Simulation summary

cubic Ga3AlP4 (No. 215), As interstitial, ordered phase of the alloy by r²SCAN (remark: the guest may have taken a host atom's site) => d_NN(As–P) at q = +1 2.33 Å
indium(III) phosphide, Si–vacancy complex (Si_In–V_In), charge -1, spin 1/2, about C1 symmetry, nucleus: P with 3 In at 2.51 to 2.53 Å, 3.95 Å from the atom with the most spin by DD-PBE0 on HSE06 geometries => spin-up minus spin-down electron count in the atom's Voronoi cell 0.036 electrons
(101) surface of α-cristobalite SiO2 with a single-silanol density of 4.9 nm⁻², Sn atom (in C8H21N2Sn; bonded to 2 N and C, and to O of the surface) of the adsorbed product of the step O-H* + Sn(tBu)(NMe2)3 → O-Sn(tBu)(NMe2)2* + HNMe2, surface coverage 0.61 nm⁻² by PBEsol ΔSCF on r²SCAN+rVV10 geometries (remark: its lab check passed, but had no case like this; its calibration, in a metal, may not carry over; the product may have lower forms) => Sn 3d5/2 BE (vs. E_vac of the adsorbate-free surface, one-point calibration to experiment) 492.29 eV
MgO (Fm-3m), Ga on Mg's site, charge 0, spin 1/2, about Oh symmetry, nucleus: O with 5 Mg at 2.06 to 2.11 Å and 1 Ga at 2.19 Å, 2.19 Å from the atom with the most spin, mean of 6 alike by DD-PBE0 on HSE06 geometries (remark: this charge is never the stable one) => ¹⁷O hyperfine coupling (A_xx + A_yy + A_zz)/3 -127 MHz, axial component of the ¹⁷O hyperfine tensor, (A∥ − A_iso)/2 -11.2 MHz, C_Q(¹⁷O) -1.04 MHz, spin-up minus spin-down electron count in the atom's Voronoi cell 0.077 electrons
cubic platinum dialuminide (No. 225), fluorite structure, [111] tension superimposed on a constant hydrostatic tension of 2 GPa, other stress components relaxed, stress and strain relative to the hydrostatic state by PBEsol (remark: past the first instability in r2SCAN) => true stress in tension at 17.5% strain 13.4 GPa, true stress in tension at 20% strain 14.0 GPa, true stress in tension at 22.5% strain 14.5 GPa, true stress in tension at 25% strain 15.2 GPa, true stress in tension at 27.5% strain 15.5 GPa, true stress in tension at 30% strain 15.6 GPa
a-InGaZnO (In:Ga:Zn = 2:1:3), O atom (bonded to 2 In, 1 Ga and 1 Zn; 3.62 Å from the defect) at interstitial H (charge +1; as a hydroxyl; nearest metals In at 2.5 Å, In at 2.6 Å, Ga at 2.6 Å, Zn at 2.7 Å and In at 2.7 Å) by HSE06 on r²SCAN geometries (remark: such values missed their lab check; a learned potential made the glass) => ¹⁷O quadrupolar coupling constant C_Q 2.41 MHz
one Al adatom on free-standing monolayer 1H-MoS2 with a pore made by emptying the three S columns around one ring, at its adsorption site by r²SCAN+rVV10 => shortest Al-S distance 2.49 Å
Ir interstitial in a-Ga2O3, most stable site in each amorphous cell, cell-averaged by HSE06 on r²SCAN geometries (remark: not checked against measurements; a learned potential made the glass; charge or spin leaves the guest in some cells; an electronic state is unsure) => ε(+/−) − E_v 3.58 eV
polar Pca2₁ phase of Hf0.5Zr0.5O2 doped with N on 3.12% of anion sites and compensated by vacancies on 1.56% of O sites, Hf16Zr16O61N2 SQS (one configuration), (111) film strained biaxially by -2%, collective polarization reversal, o-t-o path by LDA (remark: not checked against measurements; the tetragonal structure is distorted) => switching barrier E_b 43.3 meV per formula unit, energy of the switched state relative to the initial state, with the dopant sites unchanged 26.5 meV per formula unit, switched charge density along c divided by two (P_s) 54.1 μC/cm2
theta-Al2O3 (C2/m), F on O's site next to a vacancy of O, charge 0, spin 1/2, on the O site with 3 Al at a mean 1.83 Å and the O site with 3 Al at a mean 1.79 Å, about C1 symmetry, nucleus: O with 4 Al at 1.79 to 2.04 Å, 3.06 Å from the atom with the most spin by HSE06 => ¹⁷O hyperfine coupling (A_xx + A_yy + A_zz)/3 -62.7 MHz, axial component of the ¹⁷O hyperfine tensor, (A∥ − A_iso)/2 -6.07 MHz, C_Q(¹⁷O) -1.29 MHz, η_Q 0.50, spin-up minus spin-down electron count in the atom's Voronoi cell 0.054 electrons, l = 0 projected spin population in the atom's PAW sphere 0.007 electrons
a free-standing (001) film of 6 cation layers cut from polar orthorhombic (Pca21) HfO2, polar axis c, 1×2 cell, with 2 × (OH⁻ added on the positive face and H⁺ added on the negative face), doped with 2 N for O and 1 O vacancy per 52 Å² cell, dopants in the outermost cation layer at the polarization's positive face by one-shot HSE06 on r²SCAN+rVV10 orbitals and geometries (remark: not checked against measurements; includes a lasting rearrangement of the host) => dopant solution energy referenced to NH3 (taken up) and H2O (released) 2.015 eV per N
reaction HfCp(NH)Cl3* → HfCpCl3* + NH* on Hf/N-terminated HfN(100) by optB88-vdW//rev-vdW-DF2 (remark: the same calculation in rev-vdW-DF2 missed its lab check) => E_TS − E_IS, with the adsorbed reactant as initial state 2.02 eV
gas-phase dissociation MgCp(SiMe3)⁺ → Mg(SiMe3)⁺ + Cp by ωB97M-V//ωB97X-D3(BJ) (remark: not checked against measurements) => 0 K dissociation energy 1.96 eV
a-InGaO (In:Ga = 3:1), O atom (bonded to 3 In and 1 Ga; 3.84 Å from the defect) at interstitial H (charge -1; as H on metal; nearest metals In at 1.8 Å, Ga at 2.1 Å, In at 2.7 Å, In at 2.9 Å and In at 3.3 Å) by r²SCAN (remark: such values missed their lab check; a learned potential made the glass; usually not the lowest form at this charge) => ¹⁷O quadrupolar coupling constant C_Q 4.48 MHz, asymmetry parameter η of the electric field gradient tensor 0.33
OH/H-terminated Ge(100)-(2×1) (one of each per dimer, all OH on the same side of the dimer row), surface Ge atom (bonded to H and 3 Ge; 1.6 Å below the adsorbate-free surface's top heavy atom) beside reacted SiH2Cl2 (split into Cl2H2OSi (with OH from the slab, with no bond to the surface) and H (on Ge)), surface coverage 0.78 nm⁻² by r²SCAN ΔSCF on r²SCAN+rVV10 geometries (remark: its lab check passed, but had no case like this; a 3p hole stands in for the 3d one; other products may be lower) => Ge 3d5/2 BE (vs. E_vac of the adsorbate-free surface, one-point calibration to experiment) 33.97 eV, Ge 3d5/2 BE shift from the substrate signal 0.13 eV, ΔBE_initial(Ge 3d5/2) vs. substrate peak -0.05 eV, final-state (screening) contribution to the Ge 3d5/2 binding energy shift from the substrate line 0.18 eV
a 5-atom Ru cluster on monolayer MoTe2, lowest heaped or upright form by r²SCAN+rVV10 => minimum intra-cluster Ru-Ru bond length 2.27 Å, min. distance to a surface tellurium atom 2.48 Å, Q_Bader of the cluster -0.23 e, total Hirshfeld spin moment of the cluster 5.1 μ_B, adhesion energy relative to the free cluster frozen in its supported geometry (positive = bound) 6.14 eV
F elimination from adsorbed SiH3F to adsorbed SiH3 on Si-terminated ZrSi2(021) (lattice axes c < a < b) by harmonic transition-state theory on optB88-vdW//rev-vdW-DF2 (remark: the same calculation in rev-vdW-DF2 missed its lab check on barriers; DFT didn't follow the whole path) => decadic logarithm of the forward rate coefficient in s⁻¹ at 200 °C 6.5, decadic logarithm of the forward rate coefficient in s⁻¹ at 300 °C 7.4, decadic logarithm of the forward rate coefficient in s⁻¹ at 400 °C 8.0, log10 of the reverse rate coefficient in s⁻¹ per surface site at 300 °C, for unit coverages of the reacting species -0.6, reactive sticking coefficient at 300 °C (log10) -4.2
amorphous In-Ga-Zn oxide (In:Ga:Zn = 4:1:1), O atom (bonded to 2 In and 1 Ga; 3.04 Å from the defect) at an O vacancy holding one H (charge +1; as H on metal; the missing O was bonded to 3 In; nearest metals In at 2.1 Å, In at 2.3 Å, In at 2.5 Å, In at 3.1 Å and In at 3.2 Å) by r²SCAN (remark: such values missed their lab check; a learned potential made the glass) => ¹⁷O quadrupolar coupling constant C_Q 4.72 MHz, asymmetry parameter η of the electric field gradient tensor 0.72
a-GaZnO (Ga:Zn = 5:1), Ga atom (bonded to 4 O; 3.43 Å from the defect) at an O vacancy holding two H (charge +2; as one H on metal and a hydroxyl; the missing O was bonded to 3 Ga; nearest metals Ga at 1.8 Å, Ga at 1.8 Å, Ga at 2.5 Å, Ga at 3.3 Å and Ga at 3.4 Å) by LAK on r²SCAN geometries (remark: such values missed their lab check; a learned potential made the glass; the sign means little, as η is near 1) => ⁷¹Ga C_Q 16.7 MHz
the reaction CH3NC(CH3)NCH2* → CH3NC(CH3)NCH* + H* on Co/Si-terminated CoSi2(110) by optB88-vdW//rev-vdW-DF2 (remark: the same calculation in rev-vdW-DF2 missed its lab check) => E_TS − E_IS, with the adsorbed reactant as initial state 0.99 eV, transition-state energy relative to the gas-phase reactant -2.42 eV
Si2Cl6 adsorbed on bare Si0.5Ge0.5(100), with buckled dimers (p(2×2)), coverage 0.82 per nm², reacted: split into Si2Cl5 (on Ge) and Cl (on Si), 1 Si-Cl bond opened by RPBE-D3//r²SCAN+rVV10 (remark: the same calculation in r2SCAN+rVV10 missed its lab check; one random arrangement of the alloy; other products may be lower) => ΔE_ads, reactive, from the gas phase (exothermic < 0) -2.04 eV
luzonite Ga3AlAs4 (P-43m), Be on Ga's site, an ordered alloy by r²SCAN with HSE06 band edges + a hydrogenic model with r²SCAN's band mass (remark: this method missed its lab check) => acceptor ionization energy (0/−) 0.04 eV, E_c − ε(0/−) 1.63 eV
a-GaZnO (Ga:Zn = 1:2), O atom (bonded to 1 Ga and 3 Zn; 3.27 Å from the defect) at interstitial H (charge -1; as a hydroxyl; nearest metals Zn at 2.4 Å, Ga at 2.6 Å, Zn at 2.6 Å, Ga at 2.6 Å and Zn at 3.0 Å) by r²SCAN (remark: not checked against measurements; a learned potential made the glass; metals trap two of the electrons, and in HSE06 such forms are almost never as stable as charge +1; without the cell's charged background, about 0.2 eV higher per unit of positive charge; with the core hole its sign may differ) => initial-state O 1s core-level shift (CLS) from the mean O binding energy in the defect-free film -0.27 eV, initial-state chemical shift of the O 1s XPS binding energy from the same atom's defect-free value -0.09 eV
the gas-phase abstraction Rh(MeCp)(chd) + OH → Rh(cyclo[CH2CHCHCHCHCH])(MeCp) + H2O, chd: 1,3-cyclohexadiene by ωB97X-D3(BJ) => 298 K reaction entropy at 1 bar 19.8 J/(mol K), vibrational zero-point term in Δ_rH -2.1 kJ/mol